According to HSE06 with spin–orbit coupling, Al0.5Ga0.5As0.9375Sb0.0625/GaAs on GaAs(001) has a ΔE_c (GaAs relative to Al₀.₅Ga₀.₅As₀.₉₃₇₅Sb₀.₀₆₂₅) of -0.341 eV, a ΔE_v (Al₀.₅Ga₀.₅As₀.₉₃₇₅Sb₀.₀₆₂₅ relative to GaAs) of -0.149 eV, a calculated band gap E_g of Al₀.₅Ga₀.₅As₀.₉₃₇₅Sb₀.₀₆₂₅ of 1.793 eV and a calculated band gap E_g of GaAs of 1.304 eV. At the r2SCAN+rVV10 with HSE06 band edges level, Imma Zn2SnO4(011) [spinel (111)] on Cmc21 Ge2ON2(100) shows a ΔE_v (Zn₂SnO₄ relative to Ge₂ON₂) of 0.27 eV and a ΔE_c (Zn₂SnO₄ relative to Ge₂ON₂) of -1.38 eV. According to r²SCAN, a TaNi₂ contact on zinc oxide (0001) has an interfacial energy γ of -0.86 J/m². According to r2SCAN+rVV10, MgSe₂(100) deposited on zinc germanium phosphide (110) has a work of separation (WoS) of 0.63 J/m², a shortest interatomic distance across the interface of 2.24 Å and an interface dipole Δ of -0.23 eV. According to r2SCAN+rVV10, In(101) on B-ended HfB2(0001) (aluminium diboride structure) has an interfacial cleavage energy of 2.44 J/m², a work of adhesion (lesser of the work of separation and twice the metal surface energy) of 1.03 J/m², an equilibrium contact angle of 0 deg and a vertical distance across the interface of 2.25 Å. According to r2SCAN+rVV10, Al(001) on Mg-ended MgB2(0001) (aluminium diboride structure) has an interfacial cleavage energy of 2.02 J/m², a work of adhesion (lesser of the work of separation and twice the metal surface energy) of 2.02 J/m² and a vertical distance across the interface of 2.38 Å. According to r2SCAN with HSE06 band edges, the hafnium oxide–largely disordered Tl₃Ti interface, with 7 O/nm² at the interface (remark: a learned potential made the glass; doubtful) has a hole Schottky barrier of 3.711 eV. According to HSE, Si(001)/SiO₂ interface with a dimer and interstitial Fe (impurity sheet density 1.69×10¹⁴ cm⁻²) (remark: this method puts another site lower; an idealized interface; this method failed its lab check) has an E(impurity at interface) − E(impurity in bulk Si) of 0.23 eV and a ΔV_dopant (electron energy, SiO₂ − Si) of -0.09 eV. At the r2SCAN+rVV10 level, Ta(110) on In2O3(01−12) (corundum structure) (remark: the interface didn't stay intact; this method failed its lab check) shows an interfacial cleavage energy of 3.81 J/m², a work of adhesion (lesser of the work of separation and twice the metal surface energy) of 3.81 J/m² and an equilibrium contact angle of 71 deg. At the r2SCAN+rVV10 level, TmIn₃(110) deposited on strontium pyroborate (001) shows a shortest interatomic distance across the interface of 2.19 Å and an interface dipole Δ of 2.66 eV. At the r2SCAN with HSE06 band edges level, the silica–Mo₃Ga interface (remark: a learned potential made the glass; doubtful) shows a hole Schottky barrier of 5.095 eV. At the r2SCAN+rVV10 level, tetragonal hafnium oxide (101) deposited on platinum(111), which rearranged (remark: an idealized interface; this method failed its lab check) shows an inverse interface capacitance 1/C_i (ions frozen) of 0.2 m²/F and an extra SiO₂-equivalent thickness with electronic screening only of 0.1 Å. According to r2SCAN+rVV10 with HSE06 band edges, HgCdTe₂(100) [zincblende (110)] covered by Ta₂GaC(0001) (remark: this method failed a lab check: a barrier's change between two metals on one substrate) has an electron Schottky barrier of -0.58 eV and a hole Schottky barrier of 1.01 eV. According to r2SCAN+rVV10 with HSE06 band edges, 1L tungsten disulfide in contact with silver(111) (remark: this method failed a lab check: a barrier's change between two contacts, against spectra) has an electron Schottky barrier of 0.414 eV and a hole Schottky barrier of 1.652 eV. According to HSE, Zr impurity on the Ti site at the interface between C54-phase TiSi₂(111) and Si(001) (impurity sheet density 1.12×10¹⁴ cm⁻²) (remark: an idealized interface; the same calculation in r2SCAN failed its lab check) has an n-type SBH of 0.47 eV and a p-type SBH of 0.68 eV. According to r2SCAN+rVV10 with HSE06 band edges, Rb₂Se₃(010) covered by TbHg(100) (remark: this method failed a lab check: a barrier's change between two metals on one substrate; 4f levels left out) has an electron Schottky barrier of 0.32 eV and a hole Schottky barrier of 1.22 eV.